1. BaNbO$_{8}$P$_{2}$ [P$\bar{3}$m1], +3.38% shear strain between [0001] and [1-100]: DFT-PBEsol (remark: doubtful: a missing or small moment may come from starting with too little spin, or none) N(E) within ~0.4 eV of E$_{F}$ 0.361 states/eV per atom
2. C$_{8}$CrTa$_{4}$WZr$_{2}$ [P$\bar{1}$], +1.5% biaxial strain in the (001) plane: DFT-PBEsol N(E) within ~0.4 eV of E$_{F}$ 0.358 states/eV per atom, spin polarisation near the Fermi level 3.40 %, highest spin moment of any atom 1.865 μ_B, E(ε) − E(0) 9.667 meV per atom, mean in-plane stress σ$_{∥}$ (positive = tensile) 9.141 GPa
3. tetragonal Bi₂PdU [#129]: DFT-r2SCAN N(E) within ~0.4 eV of E$_{F}$ 0.655 states/eV per atom, highest spin moment of any atom 2.597 μ_B
4. SSeU [Pnma], +1.5% uniaxial strain along [100], other dimensions held: DFT-PBEsol N(E) within ~0.4 eV of E$_{F}$ 1.948 states/eV per atom, spin polarisation near the Fermi level 92.83 %, highest spin moment of any atom 1.811 μ_B, E(ε) − E(0) 2.345 meV per atom, stress along the uniaxial loading direction (positive for tension) 2.141 GPa
5. O$_{8}$SbTi$_{3}$Zn$_{2}$ [R$\bar{3}$m]: DFT-HSE06 N(E) within ~0.4 eV of E$_{F}$ 0.269 states/eV per atom
6. ReWTe4 [P-3m1]: r2SCAN+rVV10 N(E) within ~0.4 eV of E$_{F}$ 0.284 states/eV per atom, spin polarisation near the Fermi level 52.15 %, highest spin moment of any atom 1.031 μ_B
7. AgAl$_{3}$CoPt [I4/mmm]: PBEsol+SOC N(E) within ~0.4 eV of E$_{F}$ 0.414 states/eV per atom, highest spin moment of any atom 0.761 μ_B, maximum on-site orbital magnetic moment (absolute value) 0.020 μ_B
8. Cd$_{2}$Zr [I4$_{1}$/amd], -0.75% biaxial strain in the (001) plane: DFT-r2SCAN N(E) within ~0.4 eV of E$_{F}$ 0.853 states/eV per atom, E(ε) − E(0) 0.933 meV per atom, mean in-plane stress σ$_{∥}$ (positive = tensile) -0.681 GPa
9. NbRe$_{2}$Te$_{8}$W [Imm2]: DFT (LDA) (remark: doubtful: the average over energy may be far from the value at the Fermi level itself, and can even change the other way) N(E) within ~0.4 eV of E$_{F}$ 0.585 states/eV per atom
10. Co$_{6}$Ge$_{2}$Sc$_{3}$U [P3m1]: DFT-r2SCAN N(E) within ~0.4 eV of E$_{F}$ 0.976 states/eV per atom
11. ordered LaCoSi$_{0.5}$Ge$_{0.5}$P [P2$_{1}$/m], spins alternating (010) planes: HISS N(E) within ~0.4 eV of E$_{F}$ 0.321 states/eV per atom, highest spin moment of any atom 1.765 μ_B
12. CN$_{2}$V$_{2}$W [I4/mmm]: DFT-PBEsol N(E) within ~0.4 eV of E$_{F}$ 0.783 states/eV per atom, maximum phonon frequency at Γ (simulation cell) 704.0 cm-1
13. C₁₂H₁₂Br₂Cl₂AuN₂ [#2], +2.4% uniaxial strain along [100]: r2SCAN+D3(BJ) N(E) within ~0.4 eV of E$_{F}$ 0.091 states/eV per atom
14. ordered Hf$_{0.5}$Zr$_{0.5}$V$_{2}$ [Cm]: r2SCAN+SOC N(E) within ~0.4 eV of E$_{F}$ 1.597 states/eV per atom
15. ordered MgTe$_{0.25}$Se$_{0.25}$S$_{2.5}$ [P$\bar{1}$], at 3 GPa: DFT-PBEsol N(E) within ~0.4 eV of E$_{F}$ 0.195 states/eV per atom
16. HfPtS$_{6}$V [P$\bar{3}$1m]: v2-sregTM N(E) within ~0.4 eV of E$_{F}$ 0.304 states/eV per atom, spin polarisation near the Fermi level 79.13 %, highest spin moment of any atom 1.076 μ_B
17. Fe$_{2}$NbO$_{9}$Sr$_{3}$ [P$\bar{3}$m1]: PBEsol+SOC N(E) within ~0.4 eV of E$_{F}$ 0.248 states/eV per atom, highest spin moment of any atom 2.781 μ_B, maximum on-site orbital magnetic moment (absolute value) 0.035 μ_B
18. NiPtTe$_{10}$ [C2/m]: DFT-PBEsol N(E) within ~0.4 eV of E$_{F}$ 0.435 states/eV per atom
19. C$_{8}$Cr$_{3}$Hf$_{2}$Ta$_{3}$ [P2/m], +1.5% uniaxial strain along [001]: DFT-HSE06 N(E) within ~0.4 eV of E$_{F}$ 0.178 states/eV per atom, spin polarisation near the Fermi level 30.07 %, highest spin moment of any atom 2.450 μ_B
20. Pd9AgBi2 [P4/mmm], at 6 GPa: DFT-PBEsol N(E) within ~0.4 eV of E$_{F}$ 0.622 states/eV per atom
21. triclinic C₁₂H₁₆Cl₂AgN₄O₈ [P-1]: DFT-r2SCAN N(E) within ~0.4 eV of E$_{F}$ 0.066 states/eV per atom
22. Cu$_{5}$S$_{7}$Sn$_{2}$ [C2], +1.2% biaxial strain in the (100) plane: WC N(E) within ~0.4 eV of E$_{F}$ 0.359 states/eV per atom, E(ε) − E(0) 1.580 meV per atom, mean in-plane stress σ$_{∥}$ (positive = tensile) 1.070 GPa
23. Bi$_{3}$Cd$_{2}$MnS$_{6}$ [C2/m], on the lattice of MnCo2Bi3S6: DFT-PBEsol N(E) within ~0.4 eV of E$_{F}$ 0.413 states/eV per atom, spin polarisation near the Fermi level -14.63 %, highest spin moment of any atom 2.467 μ_B
24. FeNi$_{9}$Zn$_{2}$ [P4/mmm], -2% biaxial strain in the (001) plane: DFT-r2SCAN N(E) within ~0.4 eV of E$_{F}$ 0.728 states/eV per atom, spin polarisation near the Fermi level -49.78 %, highest spin moment of any atom 3.064 μ_B